VTa7 (Pmmm), ε_biax = -1.6% in the (100) plane; PBEsol+DMFT; maximum PM-phase persistent d-shell moment: 0.601 μ_B; instantaneous d-shell moment (maximum over sites): 1.945 μ_B; QP mass enhancement: 1.123
FeLa2O4 (I4/mmm); PBEsol+DMFT; maximum PM-phase persistent d-shell moment: 3.677 μ_B; instantaneous d-shell moment (maximum over sites): 3.730 μ_B
TiS (P-6m2), P = 16 GPa; PBEsol+DMFT; maximum PM-phase persistent d-shell moment: 0.014 μ_B; instantaneous d-shell moment (maximum over sites): 1.581 μ_B; QP mass enhancement: 1.156
SbNiCl6 (R-3), at 3 GPa; PBEsol+DMFT; maximum PM-phase persistent d-shell moment: 1.734 μ_B; instantaneous d-shell moment (maximum over sites): 1.839 μ_B